First-principles data

Q: What does r2SCAN+SOC give for Mo₄S₇Te [R3m]?
A: The heat of formation is -0.71 eV atom⁻¹.

Q: What does HSE06 give for In₂PAs [P3m1] (on the lattice of In2PSb)?
A: The computed VBM–CBM gap is 0.15 eV.

Q: What does r2SCAN give for NaLi₂LaSb₂ [P3̄m1]?
A: The computed direct band gap is 1.220 eV.

Q: What does PBEsol give for KCu2NbS4 [Ama2]?
A: The volume is 22.7 Å³/atom.

Q: What does Stillinger-Weber (force field) give for Hg₂Zn₃S₃Te₂ [R3m] (remark: without LO-TO splitting)?
A: The highest optical phonon frequency at Γ is 439 cm⁻¹.

Q: What does r2SCAN give for TaRh₂Ga [I4/mmm]?
A: The electronic DOS in a window of about ±0.2 eV centered on the Fermi energy is 0.342 states/eV per atom, the average Fermi velocity is 3.389 10⁵ m/s, the c-axis Drude plasma frequency is 4.437 eV, the ρ × λ (directional average) is 29.35 10⁻¹⁶ Ω m² and the c-axis resistivity–mean free path product is 14.75 10⁻¹⁶ Ω m².

Q: What does PBEsol give for SrAgSn [Imm2]?
A: The volume is 26.1 Å³/atom.

Task: estimate the PBEsol result for MgSc₂Zn [Fm3̄m].
Answer: lowest optical phonon frequency at Γ (imaginary shown as negative) 128.9 cm⁻¹, electron-phonon interaction constant lambda 0.282 and electron mean free path at room temperature 3.568 nm

Task: estimate the SCAN result for LaRu₂In₂B [P4/mmm].
Answer: electronic DOS in a window of about ±0.2 eV centered on the Fermi energy 0.304 states/eV per atom

Q: What does OFR2 give for AgCu [Pm-3m] (on the lattice of PdCu) (remark: doubtful)?
A: The average Fermi velocity is 11.16 10⁵ m/s.

Task: estimate the r2SCAN result for Ta3Nb3Ir2 [Pmm2].
Answer: room-temperature resistivity 22.1 μΩ·cm

Q: What does r2SCAN give for Cd3ZnSe4 [Amm2] (+3.6% shear strain between [010] and [100])?
A: The ΔE vs. the undeformed cell is 1.126 meV per atom and the shear stress σs is 0.368 GPa.

Task: estimate the PBEsol result for Y4GaAs5 [Imm2].
Answer: volume 30.5 Å³/atom

Q: What does r2SCAN-L give for BaInAu₂Zn [I4̄m2]?
A: The volume is 25.2 Å³/atom.

Task: estimate the r2SCAN result for wurtzite cadmium(II) sulfide (+4.5% biaxial strain in the (0001) plane, other dimensions held).
Answer: computed direct band gap 1.360 eV
When unstrained CdS (hexagonal, P63mc) is measured, the band gap is 2.42 eV.

Task: estimate the r2SCAN result for molybdenum mononitride [P6₃/mmc] (+1% uniaxial strain along [0001], other dimensions held) (remark: without LO-TO splitting).
Answer: highest optical phonon frequency at Γ 585 cm⁻¹